{"compound": "In3Sc4N7", "space_group": "Imm2, orthorhombic", "method": "PBEsol", "calculated largest energy gap near the Fermi level [eV]": 1.040, "calculated energy gap between occupied and unoccupied states [eV]": 1.040}